Simulation summary

DFT (PBEsol) run on o-ZrO₂ (Pca2₁, polar), (001)-oriented layer strained biaxially by +3%, whole-crystal polarization flip in which oxygen goes through the planes of metal atoms, by way of Pbcm (remark: not checked against measurements) finished: switching barrier = 145.4 meV per formula unit, spontaneous polarization (half the charge switched along c) = 72.3 μC/cm²
rev-vdW-DF2//r2SCAN+rVV10 run on a-Al₂O₃ with 7.2 F/nm², reaction MoOCl4 → MoOCl3* + Cl*, simulation cell cross-section 1.11 nm² (remark: r2SCAN+rVV10 missed its lab check on barriers; includes a rearrangement of the surface; one patch of a glass that a learned potential made; the slab has a lower form) finished: activation barrier (from the adsorbed state) = 0.60 eV
rev-vdW-DF2 with HSE06 band edges run on alpha-SnO in P4/nmm, interstitial B, with the pure elements as reservoirs (remark: an unsure finite-size correction; a lower state may be missing; not checked against measurements) finished: formation energy with Fermi level in mid gap = 1.43 eV, most stable charge with Fermi level in mid gap = 1 e
DFT (PBEsol) run on bismuth-doped ZrO₂ in the polar Pca2_1 phase, Bi on 12.5% of cation sites with compensating V_O on 3.12% of O sites, unstressed, disorder represented by a single Zr₂₈Bi₄O₆₂ quasirandom cell (remark: not checked against measurements; uncertain, as one strain is very soft) finished: Hill bulk modulus = 158 GPa, Hill shear modulus = 72 GPa
ωB97M-V//ωB97X-D3(BJ) run on the gas-phase dissociative ionization e⁻ + SiCl2(NHMe2) → SiCl(NHMe2) + Cl⁺ + 2 e⁻ (remark: not checked against measurements) finished: thermochemical threshold energy at 0 K = 17.56 eV
r2SCAN+SOC + Boltzmann transport with a constant mean free path run on L21 Ni₂TiSn, r²SCAN geometry (remark: the same calculation in r2SCAN missed its lab check; the lattice has imaginary phonons at 295 K in one or more functionals) finished: apparent carrier density from the size of the mean Hall coefficient at 295 K = 2.07 ×10²² cm⁻³, Hall mobility at 295 K per nm of mean free path = 2.33 cm²/(V s)
PBE0-D3(BJ) run on gas-phase reaction SbH2(NMe2) → SbH + HNMe2 (remark: not checked against measurements) finished: reaction enthalpy at 298 K = 73.0 kJ/mol, reaction entropy at 298 K and 1 bar = 138 J/(mol K)
rev-vdW-DF2 run on loss of a C atom from CH₃C(C)CH* to the Al/Sc-terminated Al₃Sc(111) surface, leaving CH₃CCH* + C* (remark: this method missed its lab check) finished: activation barrier from the adsorbed reactant = 1.40 eV
scalar-relativistic r2SCAN run on pair of neutral As and La atoms in vacuum, different orbitals for different spins, lowest state found (remark: spin-contaminated, so the true ground state's may differ) finished: net number of unpaired spins (1.6 Å apart) = 0.00, net number of unpaired spins (1.8 Å apart) = 0.00
harmonic transition-state theory on RPBE//rev-vdW-DF2 run on reaction Al(CH3)3Cl* + TiCpCl2* → Ti(CH3)CpCl2* + Al(CH3)2Cl* on Al-terminated Al3Ti(110) (remark: only an estimate, as no saddle converged) finished: log10 of the forward rate constant in s⁻¹ (200 °C, per site at unit coverages) = 2.3, log10 of the forward rate constant in s⁻¹ (300 °C, per site at unit coverages) = 4.4, log10 of the forward rate constant in s⁻¹ (400 °C, per site at unit coverages) = 5.9
HSE06 hybrid DFT run on As dangling bond (backed by one Al, one Ga and one In) with added Cl near the interface of Al2O3 on As-terminated In0.5Ga0.5As(001), interface 2: In₀.₅Ga₀.₅As(001)/Al₂O₃, lower In₀.₅Ga₀.₅As face, As termination, 0.8 Å into In₀.₅Ga₀.₅As (remark: one site in one model; a lower structure may be missing; the passivant doesn't stay bonded at the defect; includes a wider rearrangement of the stack; the defect moves or rebonds away from this site; this method missed its lab check) finished: transition level above valence band of In0.5Ga0.5As (-1/-2) = 0.10 eV
HISS run on SiO2 on Si0.75Ge0.25(001) strained to Si, Si dangling bond (backed by two Si and one Ge, a centre of the Pb family) near the interface, 0.9 Å into the Si0.75Ge0.25 from interface 1, total charge +1, reaction: Si-H → bare Si + H in a nearby bond (remark: one path at one site in one model; more than one step, with one saddle converged; the products have a lower arrangement; the same calculation in HSE06 missed its lab check) finished: reverse barrier = 0.81 eV
HSE06 hybrid DFT run on wurtzite gallium(III) nitride in P6₃mc, Ga antisite on the N site, ground-state structure at each charge state q (remark: it may have changed its form; not checked against measurements) finished: change in formation energy at -1% strain under uniaxial stress along [100] in the most favourable orientation (charge -1, Fermi level at the valence band top) = 0 meV
HSE06 on r2SCAN geometries run on amorphous InGaZnO4, In atom (bonded to 5 O and 1 H; to 6 O without the defect; 2.34 Å from the defect) at an O vacancy holding one H (charge +1; as H on metal; the missing O was bonded to 3 In and 1 Zn; nearest metals Zn at 1.8 Å, In at 2.2 Å, In at 2.3 Å, In at 2.5 Å and Zn at 3.0 Å) (remark: such values missed their lab check, which had only other elements; a learned potential made the glass) finished: quadrupole coupling C_Q of ¹¹⁵In = -234 MHz
r2SCAN+rVV10 run on hydroxylated wz-ZnO(0001) with 5.6 bridging OH per nm², reaction OH* + EtSH → SEt* + H2O (surface group's replacement), periodic surface cell, 1.08 nm² (remark: not checked against measurements; the polar slab has an unscreened field) finished: adsorption energy before reaction (negative if bound) = -0.70 eV
DFT (PBEsol) run on TaPd2 in Immm (remark: not checked against measurements) finished: squared Drude plasma energy (along a) = 43.8 eV², squared Drude plasma energy (along b) = 36.5 eV², squared Drude plasma energy (along c) = 14.6 eV²
ωB97X-D3(BJ) run on gaseous Pt(CO)⁺, doublet, cation of: carbonylplatinum finished: zero-point energy = 0.218 eV
PBEsol on HSE06 geometries run on 3C-silicon carbide, vacancy–vacancy defect pair (V_C–V_Si), 3C polytype, charge -1, spin 1/2, about Cs symmetry, nucleus: Si with 4 C at 1.88 to 1.89 Å, 4.62 Å from the atom with the most spin finished: net spin on the atom (in its Voronoi cell) = 0.004 electrons
r2SCAN+rVV10//rev-vdW-DF2 run on reaction cyclo[CH(SiH₃)CHCHCHCH]* → (Cp)* + SiH₃* on Co/Si-terminated CoSi₂(110) (remark: the same calculation in rev-vdW-DF2 missed its lab check; it probably has a faster way to split) finished: activation barrier from the adsorbed reactant = 1.97 eV, energy of the transition state relative to the gas-phase reactant = 0.27 eV
ωB97M-V/SMD//B3LYP-D4 with no outer waters and a literature proton hydration energy run on reaction [Cu(C₂H₄NO₂)(H₂O)₄]⁺ ⇌ [Cu(C₂H₄NO₂)(OH)(H₂O)₂] + H₂O + H⁺ in aqueous solution, ligand, in any protonation state: glycinate (remark: this method missed its lab check; the method's mean absolute error on like measurements is 4.1 log units) finished: pKa at 25 °C = 5.5, standard Gibbs energy of reaction at 25 °C = 31.4 kJ/mol
ωB97M-V//ωB97X-D3(BJ) run on electron attachment to an isolated SiH₃(OH) molecule with dissociation into neutral SiH₃ and the OH⁻ anion (remark: not checked against measurements) finished: thermochemical threshold energy at 0 K = 3.55 eV
B2GP-PLYP-D3(BJ)//ωB97X-D3(BJ) run on the gas-phase ion-pair formation e⁻ + Ir(CO)2(NO) → Ir(CO)(NO)⁻ + CO⁺ + e⁻ (remark: not checked against measurements) finished: thermochemical threshold energy at 0 K = 14.64 eV
B2GP-PLYP-D3(BJ)//ωB97X-D3(BJ) run on gas-phase dissociative ionization e⁻ + Mo(SiMe3)F5 → MoF5 + SiMe3⁺ + 2 e⁻ (remark: not checked against measurements; the neutral has a lower form) finished: thermochemical threshold energy at 0 K = 7.71 eV
RPBE//rev-vdW-DF2 run on *SiCl₃CH₃ → *SiCl₂CH₃ + *Cl over Cu(111) finished: energy of the transition state relative to the gas-phase reactant = 1.69 eV
PBEsol on HSE06 geometries run on monoclinic HZO in Pc, O–O defect pair (Oᵢ–Oᵢ), polar orthorhombic phase, Hf and Zr in alternate (001) planes, charge +1, spin 1/2, about C1 symmetry, nucleus: O with 2 Zr at 2.07 to 2.18 Å and 1 Hf at 2.08 Å, 2.64 Å from the atom with the most spin (remark: this charge is never the stable one) finished: isotropic ¹⁷O hyperfine coupling a = -3.60 MHz, axial ¹⁷O hyperfine coupling b (A∥ = a + 2b) = -3.81 MHz, quadrupole coupling eQVzz/h of ¹⁷O = 1.82 MHz, net spin on the atom (in its Voronoi cell) = 0.022 electrons
HSE06 on r2SCAN geometries run on a-In–Ga–Zn–O with cation ratio In:Ga:Zn = 10:1:1, O atom (bonded to 3 In; 2.87 Å from the defect) at an O vacancy holding one H (charge +1; as H on metal; the missing O was bonded to 3 In; nearest metals In at 1.8 Å, In at 2.2 Å, In at 2.3 Å, In at 3.2 Å and In at 3.6 Å) (remark: such values missed their lab check; a learned potential made the glass) finished: quadrupole coupling C_Q of ¹⁷O = 4.37 MHz
DFT (PBEsol) run on wurtzite GaN doped with 8.33% La on the cation sites, (0001) layer under equibiaxial strain of +3%, one Ga₄₄La₄N₄₈ special quasi-random cell, domain-wall-free polarity inversion through the h-BN-like layered structure (remark: the same calculation in r2SCAN+rVV10 missed its lab check; real films switch at far lower fields) finished: intrinsic coercive field from the path's steepest slope (forward) = 30.5 MV/cm, intrinsic coercive field from the path's steepest slope (backward) = 30.3 MV/cm
r2SCAN on r2SCAN+rVV10 geometries run on 0.25 ML O(fcc)/Ir(111)-(2×2), C atom (in C6H15O3Si; bonded to 3 H and C; 2.7 Å above the adsorbate-free surface's top heavy atom) of reacted Si(OEt)4 (split into C6H15O3Si (on Ir and O) and C2H5O (on Ir)), θ = 0.98 nm⁻² (remark: other products may be lower) finished: Bader charge of C (ground state) = -0.01 e, Bader charge of C (with the core hole, counting its charge) = -1.12 e, adsorbate's gain of Bader electrons with the core hole (which overstates the charge transfer) = 0.35
rev-vdW-DF2 run on a 3-layer stack of MoSi2N4 in AbBcBbA CaAbAaC AbBcBbA stacking, sites lettered from the bottom, anions in capitals (remark: not checked against measurements) finished: lattice constant (fixed at the lone layer's) = 2.903 Å, interlayer binding energy (per interface) = 22.91 meV/Å², electrostatic potential step (vacuum above minus below) = 0.0 mV, out-of-plane 2D polarization (positive upward) = 0.000 pC/m
CCSD(T)//ωB97X-D3(BJ) run on gas-phase dissociative electron attachment e⁻ + SbHMe → SbH + CH3⁻ (remark: not checked against measurements) finished: thermochemical threshold energy at 0 K = 2.09 eV
r2SCAN+rVV10 run on W(100) substrate with a pseudomorphic Zn coating finished: biaxial misfit strain (positive if stretched) (against bcc (100) at the same volume per atom) = 3.6 %
rev-vdW-DF2//r2SCAN+rVV10 run on H/O/TiN(111) with a full O layer on the next-layer N sites and an H:O ratio of 1:3, H sitting on O, reaction O-H* + Hf(NMe2)4 → O-Hf(NMe2)3* + HNMe2 (Hf(NMe2)4 = tetrakis(dimethylamido)hafnium) at a full inhibitor layer of trimethoxy(propyl)silane (bound by Si(nPr)(OMe)3 + H* → SiC5H13O2* + CH4O; 1.8 per nm²), simulation cell cross-section 1.62 nm² (remark: not checked against measurements; an unconfirmed saddle) finished: transition-state energy (relative to the separated reactants) = 1.87 eV, activation barrier (from the adsorbed state) = 2.67 eV